DFT results

According to r2SCAN, interstitial I (I_i) diffusion in TiSi (space group Pnma, no. 62) (at rest I takes a site of Si and pushes that atom out, at the highest saddle for diffusion in three dimensions, I next to 3 Si and 4 Ti, host Ti displaced off the lattice sites) has a shortest iodine-silicon distance of 2.35 Å, a shortest iodine-titanium distance of 2.38 Å, a distance from I to the nearest ideal Ti lattice site (vacant) of 1.31 Å and an I hop length of 1.89 Å.